DFT results

Compound	Case	Method	Remark	Core-level O 1s binding-energy shift (relative to its element's mean in the defect-free film) [eV]
low-density a-InGaZnO₄ (ρ = 5.53 g/cm³)	O atom (of a hydroxyl; neighbours Ga at 1.94 Å (which has 5 O), In at 2.22 Å (6 O), In at 2.53 Å (6 O); H at 0.999 Å; 1.0 Å from the defect) at interstitial H (charge -1; as a hydroxyl; nearest metals In at 2.5 Å, Ga at 2.6 Å, In at 2.8 Å, In at 2.8 Å and Zn at 2.9 Å)	HSE06 ΔSCF on r2SCAN geometries	a learned potential made the glass; it may ionize in a larger cell; metals trap two of the electrons, and in HSE06 such forms are almost never as stable as charge +1; without the cell's charged background, about 0.2 eV higher per unit of positive charge	1.48